Calculations on substitutional W on the Nb site (WNb) in HfNb₂C₃ (#164) (1 in 8) with r2SCAN+SOC yield a density of states within about 0.4 eV of the Fermi level of 0.297 states/eV per atom.
With AM05+U, we obtain for substitutional C on the N site (CN) in LaNiSiN (#129) (1 in 8) a density of states within about 0.4 eV of the Fermi level of 0.450 states/eV per atom.
Calculations on substitutional Ag on the Cu site (AgCu) in Ca₄Cu (#9) (1 in 6) with r²SCAN yield a substitution energy of -0.6 eV.
Calculations on a neutral Sr-site vacancy (VSr) in SrCo₂Ga₃ (#63) (24-atom cell) with HSE yield a density of states within about 0.4 eV of the Fermi level of 0.435 states/eV per atom.
With GGA-PBEsol, we obtain for a (110)-cut slab of MnCoPtGa (about 8 Å thick, with Ni for the outermost Co) a magnetic moment of 1.1 μB/atom.
With r2SCAN+rVV10, we obtain for Na substituting for Rb in Rb2LiCrBr6 (P-3m1) (1 in 6) a net spin moment of the cell of 9 μB and a largest spin moment on one atom of 2.941 μB.
Calculations on the TaNi₄Ga(100) surface (#12) (6.4 Å film) with optB88-vdW (remark: doubtful: it includes the strain energy of another functional's geometry) yield a surface energy of 2.1 J/m2.
With HSE, we obtain for substitutional As on the Bi site (AsBi) in NiBi₂ (#205) (1 in 16) a density of states within about 0.4 eV of the Fermi level of 0.375 states/eV per atom.